DFT results

Cs₂TeI₄ (I4/mmm, No. 139), neutral tellurium vacancy, 28-atom cell
functional: r2SCAN meta-GGA
remark: doubtful
net magnetic moment of the simulation cell (spin only): 2 μ_B

intermetallic ZrRh (Cmcm, No. 63)
functional: DFT (PBEsol)
θD from the mean sound velocity: 312.0 K
experimental value: ZrRh (phase not stated): Debye temperature = 300 K (calorimetric)

Ti4Nb3Pt2 (P-3m1), neutral Ti vacancy (next to 4 Nb, 4 Pt and 6 Ti), 36-atom cell
functional: r2SCAN meta-GGA
density of states within about 0.4 eV of the Fermi energy: 0.814 states/eV per atom

AuCu3-type UAl₃(111) surface, 4.9 Å film
functional: MS-PBEl
remark: not the ground state
calculated energy gap: 0.0 eV
experimental value: bulk UAl3 (Pm-3m): band gap = 0 eV (a metal, no gap)

MoTlOCl4 (C2), sheet, 1 layer
functional: r2SCAN+rVV10
magnetic moment per atom: 0.1 μ_B/atom

Sn₂GeS₃, two-dimensional crystal
functional: DFT (PBEsol)
mixing energy relative to isostructural GeS and SnS sheets: 4.421 meV/atom

magnesium beryllium nitride MgBe₂N₂ (P3̄m1, No. 164), (101̄1) surface, 11.4 Å film
functional: DFT (PBEsol)
ionization energy: 4.1 eV

Ba₂Ca₂PBiO (I4mm, No. 107), neutral phosphorus vacancy, 35-atom cell, from the pure elements
functional: r2SCAN meta-GGA
ΔEf: 4.0 eV

intermetallic Mg₂HfZn₃, slab model of the (101) surface, about 12 Å thick ({310} on the underlying cubic axes)
functional: HSE06 hybrid DFT
density of states within about 0.2 eV of the Fermi energy: 0.429 states/eV per atom

ytterbium nickel germanide YbNi₂Ge₂ (I4/mmm, No. 139), (100) surface, 8.0 Å film
functional: HSE06 hybrid DFT
WF: 4.2 eV

PtCu3 (Pm-3m), Ta substituting for Cu, 1 in 24
functional: r2SCAN meta-GGA
unit-cell parameter a: 3.703 angstrom
average distance from the dopant site to its 12 nearest neighbors: 2.653 angstrom
relative change in volume per atom: 1.645 %

Li₂LaSbO₄ (Imma, No. 74)
functional: SevenNet-0 (machine-learned potential)
remark: doubtful: the cell and its end members may not have kept one structure
energy relative to the composition-weighted average of LiLaO₂ and LiSbO₂ in their P4/nmm forms: 23.31 meV/atom

intermetallic MoRh₂(001) surface (Pnma, No. 62), 4.1 Å film
functional: HISS
remark: doubtful: it includes the strain energy of another functional's geometry
surface energy γ: 2.9 J m⁻²

L-Mg₂NF(110) surface, 8.9 Å film
functional: r2SCAN+D3(BJ)
ionization energy: 4.2 eV

intermetallic MoRh₆Sn (P4/mmm, No. 123), bismuth incorporated on the tin sublattice, 1 in 4
functional: r2SCAN meta-GGA
unit-cell parameter a: 3.877 angstrom
cell length c: 7.808 angstrom
average distance from the dopant site to its 12 nearest neighbors: 2.827 angstrom
relative change in volume per atom: 0.800 %

Ti3ZnCN (P-3m1), Si substituting for C, 1 in 8
functional: DFT (PBEsol)
energy of substitution: 3.6 eV

intermetallic Ir₅Al₆ (Immm, No. 71)
functional: DFT (PBEsol)
minimum optical phonon frequency ω_min at the Γ point (imaginary modes negative): 102.2 cm⁻¹

barium zinc silicide BaZnSi (P6₃/mmc, No. 194)
functional: PET-OMat-S (machine-learned potential)
formation energy per atom: -0.4 eV/atom

hafnium tantalum tungsten carbide HfTa₃WC₅ (I4mm, No. 107), (110) surface, 8.9 Å film
functional: r2SCAN meta-GGA
WF: 3.5 eV

intermetallic Au₂Ag₇Ga₂(110) surface (C2/m, No. 12), 4.6 Å film
functional: HSE06 hybrid DFT
calculated energy gap: 0.0 eV

intermetallic Ag₇Cu₃ (P4/mmm, No. 123)
functional: DFT (PBEsol)
density of states within about 0.2 eV of the Fermi energy: 0.276 states/eV per atom

8H-ZnS (P63mc), I substituting for S (site 4 of 4), 3.12% I
functional: r2SCAN+D3(BJ)
remark: doubtful: the moment doesn't fit the electron count, so bands are partly filled on this k-mesh
net magnetic moment of the simulation cell (spin only): 0.778 μ_B
maximum local spin moment: 0.051 μ_B

intermetallic NbV₄Fe₅ (P4/mmm, No. 123)
functional: PET-OMat-S (machine-learned potential)
Voigt–Reuss–Hill shear modulus: 74.82 GPa
aggregate Young's modulus Y (VRH): 200.2 GPa
c11: 300.9 GPa
c12: 149.7 GPa
c13: 162.7 GPa
c33: 305.5 GPa

Zr8N7 (C2/m), neutral N interstitial, 30-atom cell, Zr-rich
functional: BLYP
remark: doubtful: it includes the strain energy of another functional's geometry
ΔEf: 0.5 eV